Calculated properties

Fe2P-type Pt2Ge [No. 189]; DFT-r2SCAN; net spin moment: 0.0 μB/atom
Cu5ZnSe4 [No. 81]; DFT-r2SCAN; net spin moment: 0.0 μB/atom
NaPd3Si2 [Imma]; DFT-r2SCAN; net spin moment: 0.0 μB/atom
LaSc4S6 [No. 63]; DFT-r2SCAN; net spin moment: 0.0 μB/atom
RbLi2Bi2SbTe3Se3 [No. 8]; r2SCAN+rVV10; net spin moment: 0.0 μB/atom
CsLiAl4Sb2Te4 [C2]; optB86b-vdW; net spin moment: 0.0 μB/atom
Lu2MgHfAs4 [No. 139]; DFT-r2SCAN; net spin moment: 0.0 μB/atom
Pt2Cu [C2/m]; r2SCAN+rVV10; net spin moment: 0.0 μB/atom
Mo3Ni20B6 [No. 12]; DFT-r2SCAN; net spin moment: 0.0 μB/atom
Ba5CuAs3 [No. 193]; vdW-DF-cx; net spin moment: 0.0 μB/atom
BSe [No. 160]; r2SCAN+rVV10; net spin moment: 0.0 μB/atom
(CO2)2(SO3) [No. 4]; r2SCAN+rVV10; net spin moment: 0.0 μB/atom
HfTi2In2C2 [R-3m]; DFT-r2SCAN; net spin moment: 0.0 μB/atom
zincblende MnSe [No. 216]; r2SCAN+rVV10; net spin moment: 0.0 μB/atom
Zn3Ga6Ge3As4P8 [No. 5]; DFT-r2SCAN; net spin moment: 0.0 μB/atom
ScAl4P5 [Cmc21]; DFT-r2SCAN; net spin moment: 0.0 μB/atom
Pd3IrTe4 [No. 164]; DFT-r2SCAN; net spin moment: 0.0 μB/atom
AgAuV2Mo2O12 [No. 13]; r2SCAN+U; net spin moment: 0.0 μB/atom
YNi48Rh15 [P-6m2]; DFT-r2SCAN; net spin moment: 0.8 μB/atom
Os3IrAl5Si [P4mm]; DFT-r2SCAN (remark: the magnetic order is undecided); net spin moment: 0.0 μB/atom
Sr2ScW2N6 [No. 139]; DFT-r2SCAN; net spin moment: 0.0 μB/atom
Ca2MgIr2 [No. 71]; DFT-r2SCAN (remark: the magnetic order is undecided); net spin moment: 0.1 μB/atom
Sr2Hf3Zn7 [No. 164]; r2SCAN+rVV10 (remark: the magnetic order is undecided); net spin moment: 0.0 μB/atom
ZnH2 [No. 122]; r2SCAN+rVV10; net spin moment: 0.0 μB/atom